Computed values

Crystal & Space group & System & Functional & Result \\
\hline
trigonal SrGaSiH & P3m1, #156 & in the unit cell of BaGaSiH & DFT (PBEsol) & average nearest-neighbour interatomic distance 2.140 Å; mean Sr-site bond distance (CN = 3) 2.506 Å \\
B2 RhAl & Pm-3m & on the lattice of RhGa & DFT (PBEsol) & average nearest-neighbour interatomic distance 2.594 Å; mean Al-site bond distance (CN = 8) 2.594 Å \\
rhombohedral ZrVC & R3m, #160 & in the unit cell of ZrTiC & DFT (PBEsol) & average nearest-neighbour interatomic distance 2.144 Å; mean V-site bond distance (CN = 3) 2.058 Å \\
zinc-blende indium(III) phosphide & - & [111] axis strained by +2.4%, remaining dimensions unchanged & DFT (PBEsol) & average nearest-neighbour interatomic distance 2.562 Å; shortest center-to-vertex distance in the In coordination polyhedron 2.562 Å; distance from indium to the furthest atom in its first coordination sphere 2.583 Å \\
cubic zirconium trialuminide (ZrAl$_3$) & Pm-3m, #221 & in the unit cell of ZrIr$_3$ & DFT (PBEsol) & average nearest-neighbour interatomic distance 2.783 Å; mean Al-site bond distance (CN = 12) 2.783 Å \\
HfPtSi & F-43m & +2.4% biaxial strain in the (001) plane, other dimensions held & DFT (PBEsol) & average nearest-neighbour interatomic distance 2.657 Å; shortest center-to-vertex distance in the Hf coordination polyhedron 2.657 Å; distance from hafnium to the furthest atom in its first coordination sphere 2.657 Å \\
tetragonal Hf$_2$CuAl & I4/mmm, #139 & in the unit cell of Ti$_2$CuAl & DFT (r2SCAN) & average nearest-neighbour interatomic distance 2.762 Å; mean Hf-site bond distance (CN = 12) 2.768 Å \\
LiGaO2 & I41/amd & on the lattice of LiInO2 & DFT (PBEsol) & average nearest-neighbour interatomic distance 2.019 Å; mean Ga-site bond distance (CN = 6) 2.115 Å \\